First-principles data

hydroxylated m-ZrO2(-111), OH_br density = 4.5 nm⁻² (br = bridging), reaction O-Hf(NEtMe)3* + H2O → O-Hf(NEtMe)2(OH)* + HNEtMe (co-reactant's ligand exchange; following O-H* + Hf(NEtMe)4 → O-Hf(NEtMe)3* + HNEtMe; the grafted Hf is bonded to two O of the surface), slab model with a 1.33 nm² lateral cell / r²SCAN+rVV10 (remark: not checked against measurements) / pre-reaction adsorption energy, negative when bound -1.30 eV / reaction energy with both reactants and products at infinite separation -0.72 eV / E_rxn at the most stable site found (separated products vs. separated reactants) -0.85 eV / E_rxn with the gaseous product still adsorbed, relative to the separated reactants -0.86 eV / desorption energy E_des (gaseous product) 0.14 eV